First-principles data

Bi4Se3S2Te (space group Cm) was studied in PBE+D3, where its mixing enthalpy with respect to C2/m Bi₄Se₅Te and C2/m Bi₄S₅Te equals 3.374 meV atom⁻¹.
Within revTPSS, Bi₄Se₂S₃Te (space group Cm, monoclinic) (remark: doubtful: it includes the strain energy of another functional's geometry) is found to have a mixing enthalpy with respect to C2/m Bi₄Se₅Te and C2/m Bi₄S₅Te of 0.287 meV atom⁻¹.
Bi₄SeS₄Te (space group Cm, monoclinic) was studied in DFT-PBE (remark: doubtful: it includes the strain energy of another functional's geometry), where its mixing enthalpy with respect to C2/m Bi₄Se₅Te and C2/m Bi₄S₅Te equals 1.790 meV atom⁻¹.